amorphous InGaZnO4 of low density (5.53 g/cm³), In atom (neighbours O at 2.07, 2.15, 2.23, 2.24, 2.25 and 2.34 Å; nearest metal Ga at 3.09 Å; 4.01 Å from the defect) at an O vacancy (charge +1; the missing O was bonded to 2 In and 1 Zn; nearest metals In at 2.1 Å, In at 2.1 Å, Zn at 2.7 Å, Zn at 3.6 Å and Zn at 3.7 Å) | r²SCAN (remark: not checked against measurements; a learned potential made the glass; it may ionize in a larger cell; this method's Ga and In couplings were 30 to 70% too small in two measured radicals; the isotropic part lacks core polarization; this form is never the stable one in HSE06) | a_iso(¹¹⁵In): 77.1 MHz | smallest-magnitude principal value of the ¹¹⁵In hyperfine tensor: 76.7 MHz | principal ¹¹⁵In hyperfine coupling constant of intermediate magnitude: 77.0 MHz | ¹¹⁵In HFCC (largest-magnitude principal component): 77.5 MHz